Calculated properties

DFT (r2SCAN) run on MoAlSi (molybdenum aluminum silicide) in P3212 finished: density ρ = 5.90 g/cc, formation energy ΔE_cp relative to the most competing phases = 17 meV atom⁻¹, atomisation energy per atom = 5.03 eV atom⁻¹, density of states at the Fermi level = 0.54 per eV per atom
DFT (r2SCAN) run on La2MnTaO6 (lanthanum manganese tantalum oxide) in P21/c finished: net magnetization = 0.40 Bohr magnetons per atom
r2SCAN+rVV10 run on K2PbSnBr2Cl4(112) surface in P1 finished: surface energy γ = 0.23 J m-2
HSE06 (on a learned potential's structures, which DFT didn't relax again where its forces were small, with any size correction from that potential's own relaxations, and in HSE06's lattice) run on BaLu2O4 (barium lutetium oxide) in Cmcm, ion: Cu, by: interstitial, directions: 1 finished: HSE06 migration barrier of interstitial Cu along the lowest-energy path = 2.76 eV
DD-r2SCANH with spin-orbit coupling run on MgWN2 in R3m finished: calculated energy gap = 1.63 eV
r2SCAN+rVV10 run on Ag2CdGeTeSe3 in Cm, neutral silver monovacancy finished: total magnetic moment difference (cell with one vacancy minus perfect cell) = 0.00 μ_B
DFT (r2SCAN) run on Ga2Nb3O8 (gallium niobium oxide) in Cm finished: formation energy = -2.35 eV atom⁻¹
DFT (r2SCAN) run on C54 TiGe2(011) surface in Fddd finished: vacuum work function = 4.31 eV